Li3WO3H3 in R3 was studied in PBEsol, where its volume equals 10 Å³ per atom. Ta2HfS4Te2 in P3m1 was studied in rev-vdW-DF2, where its volume equals 22 Å³ per atom. Within PBEsol, Ca5Pb4Al in P4/mmm is found to have a volume of 28 Å³ per atom. Pd3Bi2Se2 in C2/m (+1.5% uniaxial strain along [001]) was studied in r2SCAN, where its volume equals 22 Å³ per atom. LuAuO2 in R-3m was studied in HSE06, where its volume equals 16 Å³ per atom. MnInAl2 in I4/mmm was studied in HSE12s (remark: doubtful), where its volume equals 19 Å³ per atom. Zn2SnSiSb4 in I-4 was studied in optPBE-vdW, where its volume equals 31 Å³ per atom. NiAgPd2In2 in P3m1 (-2% biaxial strain in the (11-20) plane) was studied in PBEsol, where its volume equals 16 Å³ per atom. PdAu2In in P3m1 (-0.75% uniaxial strain along [11-20]) was studied in WC, where its volume equals 18 Å³ per atom. Sn4Ga2S in C2/m was studied in r2SCAN, where its volume equals 24 Å³ per atom. Within r2SCAN, Mg4MnPd5 in P4/mmm (remark: not the ground state) is found to have a volume of 16 Å³ per atom. Within OFR2, AsAl3N2P2 in P3m1 is found to have a volume of 16 Å³ per atom. Y3AgO in P4/mbm was studied in PET-OMat-S (machine-learned potential), where its volume equals 22 Å³ per atom. CsScS2 in P6_3/mmc (at 0.5 GPa) was studied in r2SCAN, where its volume equals 26 Å³ per atom. C10H12P2O4 in P-1 (at 1 GPa) was studied in rVV10, where its volume equals 10 Å³ per atom. Within r2SCAN, CaIn5O8 in F-43m (at 15 GPa) is found to have a volume of 13 Å³ per atom. Within SevenNet-0 (machine-learned potential), TlMnF6 in R-3 is found to have a volume of 16 Å³ per atom. Within PBEsol, AgAuNiSn in P3m1 (at 2.5 GPa) is found to have a volume of 17 Å³ per atom. Hf4MoN4 in I4/m was studied in PBEsol, where its volume equals 12 Å³ per atom. Cu8Al in C2/m was studied in EAM (force field), where its volume equals 12 Å³ per atom. ScTiFe2C in P4/mmm was studied in PET-OMat-S (machine-learned potential), where its volume equals 12 Å³ per atom. Pd5SnPb in P4/mmm was studied in PBEsol, where its volume equals 17 Å³ per atom. Within r2SCAN, ordered AlTa0.5Nb0.5O4 in P-1 is found to have a volume of 10 Å³ per atom. NaLiRaSnSe4 in I-4 (-2.4% biaxial strain in the (001) plane) was studied in PET-MAD-S 1.6 (machine-learned potential), where its volume equals 29 Å³ per atom.